compound  symmetry  system  method  remark  highest zone-center phonon frequency [cm⁻¹]
rhombohedral CsAcTeSe  R3m  uniaxially strained by +1% along [11-20]  GGA-PBEsol  without LO-TO splitting  129
Mn6N  P-31m  -0.8% biaxial strain in the (0001) plane  SevenNet-l3i5 (machine-learned potential)  without LO-TO splitting  761
tetragonal BaPdZn2Si (barium palladium zinc silicide)  I4mm  under +1.5% shear between [110] and [001]  SevenNet-l3i5 (machine-learned potential)  without LO-TO splitting  227
trigonal GeI2  P3m1  -  rVV10  without LO-TO splitting  176
wurtzite-derived Zn2PN3  -  -  r²SCAN  without LO-TO splitting  991
orthorhombic Ta-Ir compound TaIr  Cmcm  -  HSE  without LO-TO splitting  184
Nb2C  P-3m1  -  GGA-PBEsol  without LO-TO splitting  633
orthorhombic ordered Mg0.4Cd0.4Zn0.2Se  Imm2  -  GGA-PBEsol  without LO-TO splitting  293
cubic V-Ni-Sn compound VNi2Sn  Fm-3m  in the NbNi2Sn lattice  GGA-PBEsol  without LO-TO splitting  178
HfTaAl2  Cmmm  -  HSE  without LO-TO splitting  325
rhombohedral ordered Cs0.5Na0.5H  R3m  -  GGA-PBEsol  without LO-TO splitting  792
V2AlC MAX phase  -  biaxially strained by -1% in the (11-20) plane  MACE-MPA-0 (machine-learned potential)  without LO-TO splitting  538
MgHgZnCdTe4  Cm  -2% biaxial strain in the (010) plane  r²SCAN  without LO-TO splitting  258
rhombohedral Sc2BiSe (scandium bismuth selenide)  R-3m  in the In2BiSe lattice  HSE  without LO-TO splitting  159
MgV4AlC2  P-6m2  -  GGA-PBEsol  without LO-TO splitting  724
cubic Ru-Ni-Mg-Ga compound RuNiMgGa  F-43m  -  HSE  without LO-TO splitting  338